Calculated properties

With PBEsol+DMFT, we obtain for hexagonal TlCoCl3 (thallium cobalt trichloride) (P63/mmc, no. 194) (-2.4% biaxial strain in the (10-10) plane) a maximum dynamically screened moment of a d shell in the paramagnetic state of 2.830 Bohr magnetons and a largest instantaneous d-shell moment m_inst of 2.862 Bohr magnetons. With PBEsol+DMFT, we obtain for rhombohedral Ni3Pt (R-3m, no. 166) a maximum dynamically screened moment of a d shell in the paramagnetic state of 0.433 Bohr magnetons, a largest instantaneous d-shell moment m_inst of 1.057 Bohr magnetons and a ratio of the quasiparticle effective mass to the band mass of 2.524. Calculations on CsCl-type ruthenium monosilicide (Pm-3m, no. 221) with PBEsol+DMFT yield a maximum dynamically screened moment of a d shell in the paramagnetic state of 0.031 Bohr magnetons, a largest instantaneous d-shell moment m_inst of 1.399 Bohr magnetons and a ratio of the quasiparticle effective mass to the band mass of 1.058. With PBEsol+DMFT, we obtain for Ta5NbRh2 (P-4m2) a maximum dynamically screened moment of a d shell in the paramagnetic state of 0.058 Bohr magnetons, a largest instantaneous d-shell moment m_inst of 1.720 Bohr magnetons and a ratio of the quasiparticle effective mass to the band mass of 1.043. With PBEsol+DMFT, we obtain for tetragonal Ni2Ag4Ti2B (I4/mmm, no. 139) a maximum dynamically screened moment of a d shell in the paramagnetic state of 1.065 Bohr magnetons, a largest instantaneous d-shell moment m_inst of 1.897 Bohr magnetons and a ratio of the quasiparticle effective mass to the band mass of 1.776. Calculations on hexagonal CoGeN2 (P63/mmc, no. 194) with PBEsol+DMFT yield a maximum dynamically screened moment of a d shell in the paramagnetic state of 0.195 Bohr magnetons, a largest instantaneous d-shell moment m_inst of 1.399 Bohr magnetons and a ratio of the quasiparticle effective mass to the band mass of 1.230. Calculations on tetragonal Al3CoRu2 (P4/mmm, no. 123) with PBEsol+DMFT yield a maximum dynamically screened moment of a d shell in the paramagnetic state of 0.126 Bohr magnetons, a largest instantaneous d-shell moment m_inst of 1.381 Bohr magnetons and a ratio of the quasiparticle effective mass to the band mass of 1.249. With PBEsol+DMFT, we obtain for AlNiP (P63/mmc) a maximum dynamically screened moment of a d shell in the paramagnetic state of 0.030 Bohr magnetons, a largest instantaneous d-shell moment m_inst of 0.963 Bohr magnetons and a ratio of the quasiparticle effective mass to the band mass of 1.102.